formula & symmetry & system & functional & theoretical bandgap [eV] \\
\hline
SrCo$_{2}$GeO$_{6}$ & P$\bar{3}$1m & no spin & r2SCAN+U & 3.45 \\
strontium aluminum phosphide (Sr$_{3}$Al$_{2}$P$_{4}$) & C2/c & - & HSE06 & 1.97 \\
CuMgFeRuO6 & P1 & - & HSE06 & 2.28 \\
lanthanum aluminum silicide (LaAl$_{4}$Si$_{3}$) & R$\bar{3}$ & - & r2SCAN & 0.00 \\
gallium boride (Ga$_{7}$B$_{3}$) & P$\bar{1}$ & - & r2SCAN & 0.00 \\
PtGeS$_{3}$ & Pnma & - & HSE06 & 0.60 \\
aluminum antimonate & P$\bar{4}$2$_{1}$m & - & HSE06 & 3.72 \\
magnesium cadmium sulfide (Mg$_{2}$Cd$_{3}$S$_{5}$) & C2 & - & HSE06 & 3.01 \\
iron indium oxide (Fe$_{4}$In$_{2}$O$_{9}$) & P$\bar{3}$c1 & - & HSE06 & 3.42 \\
Mg$_{3}$NiU$_{2}$Ru$_{3}$SbO$_{20}$ & Cmm2 & - & r2SCAN & 0.19 \\
zinc gallium nitride (Zn$_{3}$GaN$_{3}$) & R3m & - & r2SCAN & 0.00 \\
Zr2Ti2VMn5Ni2 & Cm & - & r2SCAN & 0.00 \\
Rb2Pt3TiI6Cl6 & P-1 & start: HSE06 & GW (G0W0@HSE06) & 2.48 \\
YIn(BO$_{3}$)$_{2}$ & R$\bar{3}$ & - & r2SCAN & 4.69 \\
lithium nickel nitride (Li$_{2}$NiN) & P$\bar{3}$m1 & - & r2SCAN & 0.00 \\
palladium(II) disulfate & I4/m & - & HSE06 & 2.22 \\
TiSb2O7 & Pnma & no spin & r2SCAN+rVV10 & 2.11 \\
lanthanum copper titanium oxide (La$_{2}$CuTiO$_{6}$) & I$\bar{4}$m2 & - & HSE06 & 1.79 \\
BaGa2GeTe5 & I4/mmm & - & r2SCAN & 0.00 \\
Cd$_{4}$As$_{2}$IBr & I$\bar{4}$2m & - & HSE06 & 1.35 \\
aluminum molybdenum oxide (Al$_{2}$MoO$_{6}$) & C2 & - & HSE06 & 4.23 \\
HfInPo & P$\bar{3}$m1 & - & r2SCAN+rVV10 & 0.00 \\